crystal; space group; case; functional; remark; result
ScZrP₂; R-3m; -1.2% uniaxial strain along [0001]; PET-MAD-S 1.6 (machine-learned potential); -; "energy relative to the unstrained cell 1.096 meV/atom; uniaxial stress, positive in tension -1.490 GPa"
GaInAl₂N₄; C2/m; -1.5% uniaxial strain along [001]; DFT (PBEsol); -; "energy relative to the unstrained cell 2.642 meV/atom; uniaxial stress, positive in tension -5.816 GPa"
β-SnS; Cmcm; +1% biaxial strain in the (001) plane; DFT (PBEsol); -; "energy relative to the unstrained cell 0.950 meV/atom; mean in-plane stress, positive in tension 0.705 GPa"
Pd; -; +0.75% biaxial strain in the (111) plane; MEAM (force field); -; "energy relative to the unstrained cell 1.409 meV/atom; mean in-plane stress, positive in tension 1.995 GPa"
delafossite AgAlO2; R-3m; -2.4% uniaxial strain along [1-100]; DFT (r2SCAN); -; "energy relative to the unstrained cell 6.187 meV/atom; uniaxial stress, positive in tension -7.386 GPa"
wurtzite InAs; P63mc; +0.8% biaxial strain in the (10-10) plane; DFT (r2SCAN); -; "energy relative to the unstrained cell 1.200 meV/atom; mean in-plane stress, positive in tension 0.866 GPa"
ScNi₄Zn; F-43m; +0.75% biaxial strain in the (001) plane; MACE-MPA-0 (machine-learned potential); -; "energy relative to the unstrained cell 0.868 meV/atom; mean in-plane stress, positive in tension 1.417 GPa"
NbAs₂; C2/m; +2.4% biaxial strain in the (001) plane; DFT (r2SCAN); -; "energy relative to the unstrained cell 17.03 meV/atom; mean in-plane stress, positive in tension 6.099 GPa"
ZrIrGa₅; P4/mmm; +2% biaxial strain in the (001) plane; DFT (r2SCAN); doubtful; energy relative to the unstrained cell 7.985 meV/atom
Co3N; P6322; -1.6% biaxial strain in the (10-10) plane; SevenNet-l3i5 (machine-learned potential); -; "energy relative to the unstrained cell 2.479 meV/atom; mean in-plane stress, positive in tension -2.450 GPa"
RhSb₂; P2₁/c; -1.2% uniaxial strain along [100]; PET-MAD-S 1.6 (machine-learned potential); -; "energy relative to the unstrained cell 1.494 meV/atom; uniaxial stress, positive in tension -1.782 GPa"
LiAgAlInS₄; I-4; +1.5% shear strain between [001] and [100]; DFT (r2SCAN); -; "energy relative to the unstrained cell 0.438 meV/atom; shear stress 0.426 GPa"